Computed values

U4Re7Si6 (Im-3m), neutral vacant silicon site, 34-atom host supercell / BEEF-vdW / electronic density of states near the Fermi level (within about 0.4 eV) 1.071 states/eV per atom
α-molybdenum diboride / DFT-LDA / electronic density of states near the Fermi level (within about 0.4 eV) 0.489 states/eV per atom
Rb2Li4SbBi (Pmm2), neutral rubidium self-interstitial, 32 atoms per supercell, pure elements as reference / HSE06 hybrid DFT (remark: doubtful: it includes the strain energy of another functional's geometry) / defect formation energy 1.81 eV
Sc6WSb2 (P31m) / vdW-DF3-opt1 / calculated gap between the highest occupied and lowest unoccupied levels 0.000 eV
Ca2Au4InAl3 (P-4m2) / r2SCAN meta-GGA / electronic density of states near the Fermi level (within about 0.4 eV) 0.388 states/eV per atom
BaN3Cl (P21/m), (010) surface plane, 8.9 Å thick film / r2SCAN+SOC (remark: doubtful: it includes the strain energy of another functional's geometry) / E_surf 0.36 J m⁻²
YHBrI (P-3m1), two-dimensional structure, 3L / r2SCAN+rVV10 / cleavage energy Ecl 0.24 J m⁻²
VN (vanadium nitride) (I41md), (110) surface plane, 6.6 Å thick film / MVS / electron affinity 2.93 eV
La2Rh2Au (P4/mbm), neutral lanthanum self-interstitial, 30 atoms per supercell, pure elements as reference / MS-PBEl (remark: doubtful: it includes the strain energy of another functional's geometry) / defect formation energy 1.61 eV
SiGe3C6 (Cm) / HSE06 hybrid DFT / calculated Eg 1.09 eV
Y3PtPd2Sn3 (P-62m) / DFT (PBEsol) (remark: without LO-TO splitting) / highest-frequency Γ mode without LO–TO splitting 184 cm-1
Cs2RbFeF6 (Fm-3m), (110) surface, 13.0 Å film / HISS / electron affinity 2.02 eV
ZrNb2N3 (P-6m2), S substituting for N (site 1 of 3), 1 in 24 / AM05 (remark: doubtful: it includes the strain energy of another functional's geometry) / substitution energy E_sub 3.24 eV
MnNiP (P4/nmm) / HSE06 hybrid DFT (remark: doubtful: it includes the strain energy of another functional's geometry) / E_form -0.56 eV per atom
ordered FeSi0.25Ge0.75 (Im-3m) / RPA@r2SCAN / E_form 0.02 eV per atom
AgCu (P4mm) / r2SCAN meta-GGA / electronic density of states near the Fermi level (within about 0.4 eV) 0.273 states/eV per atom
Ba3MnN3 (P63/m) / r2SCAN+rVV10 (remark: doubtful: the cells may be in different spin or electronic states, so their differences needn't come from the stated change) / electronic density of states near the Fermi level (within about 0.4 eV) 0.394 states/eV per atom / spin polarization around the Fermi energy 53.60 % / maximum site-projected spin moment 1.199 μB
MgFeIr2 (Fm-3m) / DFT-LDA (remark: doubtful: it includes the strain energy of another functional's geometry) / E_form -0.12 eV per atom
Cs2Cd2SPo2 (C2/m) / BLYP / me* 0.16 m₀
MoCoNi2Si5 (Imm2), (010) surface plane, 3.8 Å thick film / DFT (PBEsol) / E_surf 1.84 J m⁻²
NaIrS2 (P-3m1) / HSE06 hybrid DFT / calculated widest band gap in the vicinity of the Fermi level 2.219 eV / calculated gap between the highest occupied and lowest unoccupied levels 2.219 eV
Pb7S5Se2 (P-1), neutral lead self-interstitial, 28-atom host supercell / HISS+SOC / calculated gap between the highest occupied and lowest unoccupied levels 0.281 eV
2H-niobium disulfide, germanium atom occupying a sulfur lattice site, 6.25% Ge substitution / HSE06 hybrid DFT / electronic density of states near the Fermi level (within about 0.4 eV) 0.317 states/eV per atom
Zr4Co7Ge6 (Im-3m) / r2SCAN+rVV10 (remark: doubtful: a missing or small moment may come from starting with too little spin, or none) / electronic density of states near the Fermi level (within about 0.4 eV) 0.528 states/eV per atom